Formula	Space group	Case	Method	Result
D022 vanadium trialuminide	I4/mmm	(100)-oriented surface, 5.6 Å thin film	DFT-r2SCAN	density of electronic states g(E) within roughly 0.2 eV on either side of the Fermi level 0.530 states/eV per atom; spin polarisation of the electronic states near the Fermi level -31.10 %; maximum spin magnetic moment on a single atom 1.679 Bohr magnetons
monoclinic Ag2Al2Cu	C2/m	-	DFT-PBE	lowest zone-centre optic mode frequency (negative when imaginary) 94.03 1/cm